{"formula": "Ir adatom on Au(111)", "xc": "transition-state theory on PBEsol with r2SCAN+rVV10's prefactor", "remark": "the same calculation in r2SCAN+rVV10 missed its lab check on barriers; functionals disagree on its spin; the prefactor is assumed, and may be tenfold off", "rate per path of exchange with a surface atom (25 °C) [s⁻¹]": 0.15, "rate per path of exchange with a surface atom (100 °C) [s⁻¹]": 65, "rate per path of exchange with a surface atom (250 °C) [s⁻¹]": 68000, "rate per path of exchange with a surface atom (400 °C) [s⁻¹]": 3.2e+06}
{"formula": "single Ru adatom on the Cu(111) surface alloy with 25 at.% Cr in the outermost layer", "xc": "transition-state theory on PBEsol", "remark": "not checked against measurements; the search for paths was incomplete; a lower route may have been missed; the program warned about an electronic state; functionals disagree on its spin; the added element's arrangement is assumed; the prefactor is assumed, and may be tenfold off", "rate per path of exchange with a surface atom (25 °C) [s⁻¹]": 1.1e-11, "rate per path of exchange with a surface atom (100 °C) [s⁻¹]": 5e-07, "rate per path of exchange with a surface atom (250 °C) [s⁻¹]": 0.10, "rate per path of exchange with a surface atom (400 °C) [s⁻¹]": 91}
{"formula": "a single Ru adatom on Pt(111) under 3% of biaxial tension", "xc": "transition-state theory on RPBE with PBEsol's prefactor", "remark": "not checked against measurements; the prefactor is assumed, and may be tenfold off", "rate per path of exchange with a surface atom (25 °C) [s⁻¹]": 1200, "rate per path of exchange with a surface atom (100 °C) [s⁻¹]": 98000, "rate per path of exchange with a surface atom (250 °C) [s⁻¹]": 1.5e+07, "rate per path of exchange with a surface atom (400 °C) [s⁻¹]": 2.5e+08}
{"formula": "single adsorbed tungsten atom on (111)-oriented aluminum strained 1.5% in biaxial tension", "xc": "transition-state theory on r2SCAN+rVV10", "remark": "not checked against measurements; the prefactor is assumed, and may be tenfold off", "rate per path of exchange with a surface atom (25 °C) [s⁻¹]": 4.4e+10, "rate per path of exchange with a surface atom (100 °C) [s⁻¹]": 1.5e+11}